Calculations on terbium tantalate (C2/c, monoclinic) (T = 300 K) with r2SCAN yield a median mean free path of heat carriers of 23 nm, a median group velocity v$_g$ of the heat carriers of 2.7 km/s and a median lifetime of heat-carrying phonons of 7.5 ps.